Task: estimate the r2SCAN meta-GGA result for MgRh2In2 intermetallic (Imma, no. 74).
Answer: average Mg Bader charge 1.57 e, average Rh Bader charge -1.19 e and average In Bader charge 0.41 e

Q: What does r2SCAN meta-GGA give for Ba6PdAu2 intermetallic (P21/c, no. 14)?
A: The average Ba Bader charge is 0.86 e, the average Pd Bader charge is -1.71 e and the average Au Bader charge is -1.73 e.

Task: estimate the r2SCAN meta-GGA result for the magnesium nickel silicide Mg3Ni6Si5 (Pmmn, no. 59).
Answer: average Mg Bader charge 1.64 e, average Ni Bader charge -0.66 e and average Si Bader charge -0.20 e

Q: What does r2SCAN meta-GGA give for BaAlSn (P63/mmc)?
A: The average Ba Bader charge is 1.21 e, the average Al Bader charge is 0.61 e and the average Sn Bader charge is -1.82 e.

Task: estimate the r2SCAN meta-GGA result for MgZr2Al2 intermetallic (P4/mbm, no. 127).
Answer: average Mg Bader charge 1.42 e and average Zr Bader charge 0.91 e

Q: What does r2SCAN+rVV10 give for Ba2PtZn intermetallic (R3m, no. 160)?
A: The average Ba Bader charge is 0.82 e, the average Pt Bader charge is -1.55 e and the average Zn Bader charge is -0.09 e.

Q: What does r2SCAN+rVV10 give for Cl6 Hg1 Rb1 Sb1 (P312, no. 149)?
A: The average Rb Bader charge is 0.88 e, the average Hg Bader charge is 0.98 e, the average Sb Bader charge is 1.71 e and the average Cl Bader charge is -0.59 e.

Q: What does r2SCAN+rVV10 give for C12H10AgN5O3 (P-1, no. 2)?
A: The average Ag Bader charge is 0.67 e, the average C Bader charge is 0.17 e, the average O Bader charge is -0.58 e, the average N Bader charge is -0.40 e and the average H Bader charge is 0.10 e.